We ran r²SCAN+rVV10 on a gain peak (mostly the Si-H stretch of SiH bonded to three Mo) in the infrared difference spectrum (after less before, reacting groups only, field normal to the surface, 20 cm-1 line width) of the step SiH3(NiPr2) → SiH3* + NiPr2* on pristine Mo(110) slab (1.1 nm² cell) (remark: such values missed their lab check in r2SCAN+rVV10; the product may have lower forms) and found that its vibrational frequency in the harmonic approximation is 2167 1/cm.
We ran optB88-vdW//rev-vdW-DF2 on SiH3SiH2SiH2 adsorbed on Si-terminated PtSi(011) (axes b < a < c) precovered with 3.8 CH2CHCH2 per nm² (1.58 nm² cell) (remark: the same calculation in rev-vdW-DF2 missed its lab check on clean surfaces) and found that its formation energy relative to SiH4(g) and H2(g) is -0.79 eV and its coverage-induced change in adsorption energy from the clean surface (positive if weaker) is 0.29 eV.
When the reactant complex of the gas-phase protolysis Co(tmeda)Cl2 + H2O2 → Co(tmeda)(OOH)Cl + HCl (quartet; tmeda: tetramethylethylenediamine) is calculated with ωB97X-D3(BJ), the entropy relative to the separated reactants at 298 K and 1 bar is -168.1 J/(mol K), the net charge of the first reactant fragment from Hirshfeld population analysis is 0.00 e and the excess of spin-up over spin-down electrons on the first reactant's atoms is 2.97.
When the Ce_Zr defect in ordered Hf0.5Zr0.5O2 in No. 65 is calculated with r²SCAN, the number of unpaired electrons in the 0 charge state is 0.0, the number of unpaired electrons in the -1 charge state is 1 and the Ce local moment for q = -1 (PAW sphere) is 0.95 μB.
We ran r²SCAN on HSE06 geometries on the (Nb_Zr–Sr_Zr) defect complex in m-zirconia (charge 0, spin 1/2, about C1 symmetry, nucleus: Sr with 7 O at 2.34 to 2.47 Å, part of the defect, 2.38 Å from the atom with the most spin) (remark: this charge is never the stable one) and found that its ∫(ρ↑ − ρ↓) dV over the atom's Voronoi cell is 0.017 electrons.
When the (B_Si–Be_Si) defect complex in 4H-silicon carbide (4H polytype, charge 0, spin 1/2, on the hexagonal site of Si and the hexagonal site of Si, about C1 symmetry, nucleus: Si with 4 C at 1.86 to 1.90 Å, 1.86 Å from the atom with the most spin) is calculated with HSE06 (remark: the cell is far too small for this state), the ∫(ρ↑ − ρ↓) dV over the atom's Voronoi cell is -0.001 electrons, the Ns↑ − Ns↓ in the atom's PAW sphere is -0.001 electrons, the p-projected spin magnetization within the atom's PAW sphere is -0.002 electrons and the d-projected spin magnetization within the atom's PAW sphere is 0.003 electrons.
When the reaction Hf-O + H2 → Hf-H + H-O of one molecule with one Hf-O bond in amorphous HfAl2O5 (at one 2.09 Å bond picked for a low transition state, with the attacked Hf bonded to 6 O, and the leaving O to 2 Al and 1 Hf at angles of 99° and 111° to the bond, with the molecule beside it, before it reacts) is calculated with r²SCAN+rVV10 (remark: a learned potential made the glass), the Hf(attacked)–O(leaving) distance is 2.09 Å, the Hf–H distance (attacked atom to the molecule's attacking atom) is 3.19 Å, the interatomic distance between the reacting molecule's attacking H and the migrating H is 0.75 Å and the distance between the leaving-group oxygen and the transferring hydrogen is 1.87 Å.
We ran HSE06 on r²SCAN geometries on a Ga atom (neighbours O at 1.86, 1.93, 1.94, 2.04 and 2.26 Å; H at 1.85 Å; nearest metal Zn at 2.84 Å; 1.85 Å from the defect) at an O vacancy holding one H (charge 0; as H on metal; the missing O was bonded to 2 Ga; nearest metals Ga at 1.7 Å, Ga at 2.1 Å, Ga at 2.7 Å, Zn at 2.8 Å and Zn at 3.1 Å) in a-InGaZnO (In:Ga:Zn = 1:4:1) (remark: not checked against measurements; a learned potential made the glass; it may ionize in a larger cell; this method's Ga and In couplings were 30 to 70% too small in two measured radicals; the isotropic part lacks core polarization; this form is never the stable one in HSE06) and found that its Ga-69 isotropic HFCC is 299 MHz, its principal ⁶⁹Ga hyperfine coupling constant of smallest magnitude is 283 MHz, its principal value of A(⁶⁹Ga) with the second-largest magnitude is 285 MHz and its ⁶⁹Ga HFC tensor principal value of greatest magnitude is 331 MHz.
When a Ga atom (neighbours O at 1.86, 1.91, 2.06 and 2.12 Å; H at 1.58 Å; nearest metal Ga at 3.17 Å; 1.58 Å from the defect) at an O vacancy holding one H (charge -1; as H on metal; the missing O was bonded to 3 Ga; nearest metals Ga at 1.6 Å, Ga at 1.8 Å, Ga at 2.5 Å, Ga at 3.4 Å and Ga at 3.6 Å) in amorphous In-Ga oxide (In:Ga = 1:5) is calculated with LAK ΔSCF on r²SCAN geometries (remark: not checked against measurements; a learned potential made the glass; metals trap two of the electrons, and in HSE06 such forms are almost never as stable as charge +1; without the cell's charged background, about 0.2 eV higher per unit of positive charge), the Ga 2p core-level binding energy shift relative to the Ga average in the defect-free film is 0.09 eV.
When an ordered monolayer of the phosphonic acid C6H6F9O3P (R-PO(OH)2 → RPO3H* + ½ H2, R = 1H,1H,2H,2H-perfluorohexyl) on clean TiN(100) surface (2.8 molecules per nm², 1 per cell) is calculated with BEEF-vdW on rev-vdW-DF2 geometries (remark: not checked against measurements), the grafting energy per molecule from the vapour onto the ungrafted surface (favourable when negative) is -2.94 eV and the substrate work function before coating is 3.15 eV.
When the layered hexagonal polymorph of Al0.75Sc0.25N (kept unbuckled) containing 4.17% silicon in its cation sublattice and 4.17% carbon in its anion sublattice (stress-free, one quasi-random Al34Sc12Si2C2N46 cell) is calculated with r²SCAN+rVV10, the effective coordination number of aluminum is 4.5, the average bond length of Al is 1.968 Å, the effective coordination number of scandium is 4.9, the average bond length of Sc is 2.106 Å, the effective coordination number of silicon is 4.3 and the average bond length of Si is 1.856 Å.
We ran harmonic transition-state theory on r²SCAN+rVV10//rev-vdW-DF2 on the reaction Ru(Me-amd)2(CO)2* → Ru(CH3NC(CH3)NCH2)(Me-amd)(CO)2* + H* on Al-terminated RuAl(100) precovered with 1.9 Me-amd per nm² (1.61 nm² cell, Me-amd: N,N'-dimethylacetamidinate) (remark: the same calculation in rev-vdW-DF2 missed its lab check on clean surfaces' barriers; may be too fast, as any rise to the separated fragments isn't counted) and found that its base-10 logarithm of the forward reaction rate constant in s⁻¹ at 200 °C is 0.5, its base-10 logarithm of the forward reaction rate constant in s⁻¹ at 300 °C is 2.7 and its base-10 logarithm of the forward reaction rate constant in s⁻¹ at 400 °C is 4.3.